We ran HSE06 (partly with r2SCAN force constants) + T-matrix and Boltzmann transport on Al-site Be (BeAl) in wurtzite AlN (space group P6₃mc, hexagonal) (1×10²⁰ cm⁻³ of defects in the -1 charge state, neglecting phonon-carrier scattering) (remark: the same calculation in r2SCAN missed its lab check on dopants that give free carriers; the defect's scattering is probably a little low) and found that its lattice thermal conductivity at 300 K (perpendicular to c) is 267 W/(m K) and its lattice thermal conductivity at 300 K (along c) is 244 W/(m K).
We ran HSE06 (partly with r2SCAN force constants) + T-matrix and Boltzmann transport on In-site C (CIn) in ZB InP (q = 0, 1 unpaired e⁻, off-site C, n_def = 1 × 10²⁰ cm⁻³) (remark: the same calculation in r2SCAN missed its lab check; leaves out scattering by the defect's spin or reorientation) and found that its lattice thermal conductivity at 300 K (with only the defect's mass change) is 36.9 W/(m K) and its lattice thermal conductivity at 300 K (with only the defect's force-constant change) is 23.8 W/(m K).